Task: estimate the r²SCAN+rVV10 result for InP(110) grown on InGaP2(100) [zincblende (110)].
Answer: work of separation per unit interface area 1.83 J/m^2, minimum distance across the interface 2.36 angstrom and interface dipole -0.25 eV

Task: estimate the r²SCAN+rVV10 result for FeNi(100) grown on ZnFe2O4(110) (remark: this method failed a lab check: work of separation).
Answer: work of separation per unit area 2.44 J/m^2

Q: What does r²SCAN+rVV10 give for ScPtSb(100) grown on CaMg2Sb2(10-11)?
A: The work of separation per unit area is 1.17 J/m^2, the minimum interfacial distance is 2.62 angstrom and the interface dipole is 0.85 eV.

Task: estimate the r²SCAN+rVV10 result for P6222 NbGe2(10-10) on P-4m2 Ga2AsP(100) [zincblende (110)] (remark: this method failed a lab check: work of separation).
Answer: work of separation per unit area 1.49 J/m^2